First-principles data

Sr5SnSe6 [C2/m]
functional: SevenNet-0 (machine-learned potential)
incompressibility: 41 GPa

V3Cr [P4/mmm, #123]
functional: MACE-MPA-0 (machine-learned potential)
incompressibility: 229 GPa

Mg3CuS2Te2 [C2, #5]
functional: SevenNet-0 (machine-learned potential)
incompressibility: 46 GPa

Zn2HgO3 [C2/m]
functional: MACE-MPA-0 (machine-learned potential)
incompressibility: 124 GPa

Sc6AlGaO2 [Fmmm, #69]
functional: HSE06
incompressibility: 99 GPa

MgScZrIr [F-43m, #216]
functional: PBEsol
incompressibility: 126 GPa

V2TiMoO8 [Cmm2, #35]
functional: PET-OMat-S (machine-learned potential)
incompressibility: 206 GPa

VWSi4 [P4/mmm, #123]
functional: PET-MAD-S 1.6 (machine-learned potential)
incompressibility: 199 GPa